Calculated properties

When the etch step (*O)3Si(CH3) + HF(g) + NH3(g) → (*O)3SiF + CH4(g) + NH3(g) (HF replacing CH3, with NH3 as the proton's relay) on amorphous SiO2 with a surface Si-CH3 density of 4.1 nm⁻² (reacting Si initially has nearest neighbors O at 1.62, 1.64 and 1.67 Å and C at 1.85 Å and loses its bond to the one at 1.85 Å, 1.45 nm² cell) is calculated with HSE06-D3(BJ)//r2SCAN+rVV10 (remark: may include the release of crowding strain; one patch of a glass that a learned potential made; one site of one small amorphous model), the calculated HOMO–LUMO gap of the thin slab after the step (including surface states, any gaseous product removed) is 7.05 eV, the E_HOMO of the reacted slab (E_vac = 0, any gas product removed) is -8.23 eV and the E_LUMO − E_vac of the slab (after the step, any gaseous product desorbed) is -1.18 eV. When the etch step XeF2(g) → 2 F (each on 1 Si) + Xe (near the surface, with no covalent bond to it) (XeF2 breaking its Xe-F bond) on bare Si(100), with buckled dimers (p(2×2)) (1.18 nm² cell) is calculated with r2SCAN+rVV10 (remark: its k-points omit Γ, so the gap may be too wide), the calculated band gap of the thin slab before the reaction step, including surface states is 0.44 eV and the calculated electronic band gap of the product-adsorbed thin slab, with surface states included is 0.63 eV.